Computed values

formula	system	method	remark	result
amorphous Al2O3 with 7.2 OH per nm²	H2 adsorbed on a full inhibitor layer of benzotriazole (bound by benzotriazole + OH* → C6H4N3* + H2O; 3.6 per nm²), 1.11 nm² cell	transition-state theory on ωB97M-V//r²SCAN+rVV10	r2SCAN+rVV10 missed its lab check on layers' densities and losses; includes a surface proton's move; one patch of a glass that a learned potential made; the slab has a lower form	base-10 logarithm of the rate constant for desorption of the intact molecule in s⁻¹ at 150 °C 12.9; base-10 logarithm of the rate constant for desorption of the intact molecule in s⁻¹ at 250 °C 13.0; base-10 logarithm of the rate constant for desorption of the intact molecule in s⁻¹ at 350 °C 13.1; base-10 logarithm of the rate constant for desorption of the intact molecule in s⁻¹ at 450 °C 13.1
pristine Cu(111)	Si2Cl6 adsorbed, 0.88 nm² cell	transition-state theory on rev-vdW-DF2//r²SCAN+rVV10	this method missed its lab check on desorption; a lower, reacted state exists	base-10 logarithm of the rate constant for desorption of the intact molecule in s⁻¹ at 150 °C 12.5
H-passivated Si(100)-2×1 with each dimer atom bonded to one H	dicarbonyl(methylcyclopentadienyl)(nitrosyl)molybdenum adsorbed, 1.18 nm² cell	transition-state theory on ωB97M-V//r²SCAN+rVV10	not checked against measurements	base-10 logarithm of the rate constant for desorption of the intact molecule in s⁻¹ at 150 °C 10.5; base-10 logarithm of the rate constant for desorption of the intact molecule in s⁻¹ at 250 °C 11.9; base-10 logarithm of the rate constant for desorption of the intact molecule in s⁻¹ at 350 °C 12.8
amorphous Si2N2O surface terminated with 1.7 NH2, 3.4 OH and 3.4 NH groups per nm²	MoO2Cl2 adsorbed on a full inhibitor layer of (dimethylamino)trimethylsilane (bound by SiMe3(NMe2) + H* → SiC3H9* + C2H7N; 2.5 per nm²), 1.18 nm² cell	transition-state theory on optB88-vdW//r²SCAN+rVV10	not checked against measurements; one patch of a glass that a learned potential made; the slab has a lower form; with estimated vibrations	base-10 logarithm of the rate constant for desorption of the intact molecule in s⁻¹ at 250 °C 12.5
pristine W(110)	HfCl4 adsorbed on a full inhibitor layer of methanethiol (bound by MeSH → CH3S* + ½ H2; 8.1 per nm²), 1.48 nm² cell	transition-state theory on optB88-vdW//r²SCAN+rVV10	not checked against measurements; with estimated vibrations	base-10 logarithm of the rate constant for desorption of the intact molecule in s⁻¹ at 150 °C 11.1; base-10 logarithm of the rate constant for desorption of the intact molecule in s⁻¹ at 250 °C 12.2; base-10 logarithm of the rate constant for desorption of the intact molecule in s⁻¹ at 350 °C 12.8
amorphous HfO2 with 6.7 OH per nm²	HfI4 adsorbed on a full inhibitor layer of ethanol (bound by EtOH + OH* → C2H5O* + H2O; 5.9 per nm²), 1.19 nm² cell	transition-state theory on rev-vdW-DF2//r²SCAN+rVV10	not checked against measurements; one patch of a glass that a learned potential made; with estimated vibrations	base-10 logarithm of the rate constant for desorption of the intact molecule in s⁻¹ at 150 °C 11.9
β-Si3N4(0001) with surface group densities of 6.0 nm⁻² (OH) and 6.0 nm⁻² (NH)	tetrakis(dimethylamido)hafnium adsorbed on a full inhibitor layer of (dimethylamino)trimethylsilane (bound by SiMe3(NMe2) + H* → SiC3H9* + C2H7N; 2.0 per nm²), 1.50 nm² cell	transition-state theory on optB88-vdW//r²SCAN+rVV10	not checked against measurements; the slab has a lower form; with estimated vibrations	base-10 logarithm of the rate constant for desorption of the intact molecule in s⁻¹ at 150 °C 11.9
bare TiN(100) surface	tricarbonyl(2,3-dimethylbutadiene)ruthenium adsorbed on a full inhibitor layer of aniline (bound by aniline → C6H6N* + ½ H2; 4.5 per nm²), 1.78 nm² cell	transition-state theory on optB88-vdW//r²SCAN+rVV10	not checked against measurements; its electronic state is in doubt; with estimated vibrations	base-10 logarithm of the rate constant for desorption of the intact molecule in s⁻¹ at 150 °C 12.9
OH-terminated amorphous SiO2 (4.1 OH nm⁻²)	bis(ethylcyclopentadienyl)ruthenium adsorbed on a full inhibitor layer of pivalic acid (bound by tBuCOOH + OH* → C5H9O2* + H2O; 2.8 per nm²), 1.45 nm² cell	transition-state theory on HSE06-D3(BJ)//r²SCAN+rVV10	not checked against measurements; one patch of a glass that a learned potential made; the slab has a lower form; with estimated vibrations	base-10 logarithm of the rate constant for desorption of the intact molecule in s⁻¹ at 150 °C 11.8
pristine Ru(0001)	(cyclopentadienyl)tris(dimethylamido)hafnium adsorbed on a full inhibitor layer of methanethiol (bound by MeSH → CH3S* + ½ H2; 6.3 per nm²), 1.57 nm² cell	transition-state theory on optB88-vdW//r²SCAN+rVV10	not checked against measurements; with estimated vibrations	base-10 logarithm of the rate constant for desorption of the intact molecule in s⁻¹ at 150 °C 10.5; base-10 logarithm of the rate constant for desorption of the intact molecule in s⁻¹ at 250 °C 12.2
pristine Mo(110)	tetrakis(dimethylamido)hafnium adsorbed on a full inhibitor layer of (dimethylamino)trimethylsilane (bound by SiMe3(NMe2) → SiC5H14N* + ½ H2; 2.0 per nm²), 1.54 nm² cell	transition-state theory on optB88-vdW//r²SCAN+rVV10	not checked against measurements; with estimated vibrations	base-10 logarithm of the rate constant for desorption of the intact molecule in s⁻¹ at 150 °C 11.1; base-10 logarithm of the rate constant for desorption of the intact molecule in s⁻¹ at 250 °C 12.7
amorphous TiO2 (4.1 OH/nm²) after the reaction Mo(CO)6 → Mo(CO)5* + CO	H2 adsorbed, 1.46 nm² cell	transition-state theory on rev-vdW-DF2//r²SCAN+rVV10	not checked against measurements; one patch of a glass that a learned potential made	base-10 logarithm of the rate constant for desorption of the intact molecule in s⁻¹ at 150 °C 12.7; base-10 logarithm of the rate constant for desorption of the intact molecule in s⁻¹ at 250 °C 12.7; base-10 logarithm of the rate constant for desorption of the intact molecule in s⁻¹ at 350 °C 12.6; base-10 logarithm of the rate constant for desorption of the intact molecule in s⁻¹ at 450 °C 12.6
(2×1)-reconstructed Si0.5Ge0.5(100) with each dimer atom capped by one H	Si2H6 adsorbed, 1.22 nm² cell	transition-state theory on HSE06-D3(BJ)//r²SCAN+rVV10	not checked against measurements; one random arrangement of the alloy	base-10 logarithm of the rate constant for desorption of the intact molecule in s⁻¹ at 150 °C 10.3; base-10 logarithm of the rate constant for desorption of the intact molecule in s⁻¹ at 250 °C 11.3; base-10 logarithm of the rate constant for desorption of the intact molecule in s⁻¹ at 350 °C 12.0; base-10 logarithm of the rate constant for desorption of the intact molecule in s⁻¹ at 450 °C 12.4